Q: What does HSE06 hybrid DFT give for trigonal Ba2Mg2O2SeTe (P3m1)?
A: The calculated min. direct gap is 2.992 eV.

Task: estimate the HSE06 hybrid DFT result for triclinic Li2ScTlS2Se2 (P1) ([010] axis strained by -2.25%, remaining dimensions unchanged).
Answer: calculated min. direct gap 2.882 eV, E_strain 1.721 meV atom⁻¹ and uniaxial stress (tension positive) -0.986 GPa

Task: estimate the DD-PBE0 result for cubic ordered MgS0.25Se0.75 (Pm-3m).
Answer: calculated min. direct gap 2.889 eV

Task: estimate the GGA-PBEsol result for RbAu (Fm-3m) (on the lattice of CsAu).
Answer: calculated min. direct gap 2.273 eV